1. Cu3Zn (I4/mmm), Ga_Zn center, 1 in 9: HSE06 density of states within about 0.4 eV of the Fermi level 0.223 states/eV per atom
2. Ir3Co11 (P-6m2), Au substituting for Co (site 5 of 6), 9.09% Au: HISS (remark: doubtful: the cell isn't fully relaxed) density of states within about 0.4 eV of the Fermi level 0.302 states/eV per atom, spin polarisation near the Fermi level -19.35 %, net spin moment of the cell 23.27 μB, largest spin moment on one atom 2.466 μB
3. MgCd2ZnSe4 (P-42m), neutral Mg vacancy, 32-atom cell: DSH (remark: doubtful) net spin moment of the cell 0.250 μB, largest spin moment on one atom 0.041 μB
4. PdF5 (C2/c): rev-vdW-DF2 formation energy -1.04 eV per atom
5. CaTlInPbBr6 (R3): HSE06 calculated band gap 3.90 eV
6. NiPtRh6 (Cmmm): r2SCAN mean distance from Pt to its 12 nearest neighbours 2.691 Å
7. In2PdSn4Sr2 (I4/mmm): PBEsol (remark: without LO-TO splitting) highest zone-center phonon frequency 162 cm⁻¹
8. AgAu4Cu3Sn4 (C2/m): r²SCAN+D3(BJ)-ATM volume 18.5 Å³ per atom
9. AuBaGa2, (11-20)-oriented film, about 9 Å thick (on the ordered crystal's own axes): r2SCAN work function 3.06 eV
10. strontium dialuminate (C2/c), Cd_Al center (site 1 of 2), 1 in 16: DD-RSH-CAM calculated gap between filled and empty levels 5.694 eV, net spin moment of the cell 1 μB, largest spin moment on one atom 0.722 μB
11. HgTe2Zn (P1), Al_Zn center (site 1 of 3), 1 in 6: LDA (remark: doubtful: it includes the strain energy of another functional's geometry) substitution energy 0.54 eV
12. Hf2Se6Sn, Se_Sn[0] center in a sheet, 36-atom cell: r2SCAN calculated widest gap near the Fermi level 0.862 eV, calculated gap between filled and empty levels 0.862 eV
13. FeAu4 (I4/mmm): PBEsol elastic constant C13 156.9 GPa, elastic constant C33 200.5 GPa, elastic constant C44 44.49 GPa, largest spin moment on one atom 2.948 μB, Poisson's ratio (Hill average) 0.402, longitudinal speed of sound in a polycrystal 3.558 km/s
14. Ga4SeSTe4 (Cm): HSE06 hole mass (harmonic mean over directions) 0.446 m_e, energy of mixing from Ga2SeTe2 and Ga2STe2 in the Imm2 structure 0.499 meV/atom
15. Al6CuNi3 (Amm2): HSE06 calculated band gap 0.00 eV
16. Al2NbNi(100) (I-4m2), 3.8 Å film: r2SCAN mean distance to the nearest neighbour 2.516 Å, distance between the film's outermost nuclei 2.728 Å, shortest distance between two atoms 2.459 Å